Compound; Space group; Case; Functional; Density of states within about 0.4 eV of the Fermi level [states/eV per atom]
TaSn2S2Se4; P3m1; neutral missing tantalum atom, simulation box of 36 atoms; HISS; 0.143
Ga2B5P6Sb; R3m; neutral missing phosphorus atom (site 6 of 6), simulation box of 42 atoms; GGA-PBEsol; 0.112
titanium vanadium silicide (TiV2Si6); C222; substitutional iron impurity at the vanadium site, 1 out of 8; MS-B86bl; 0.382
tungsten ruthenium silicide (WRu3Si2); P4/mmm; substitutional germanium impurity at the silicon site, doped with 25% germanium; HSE; 0.309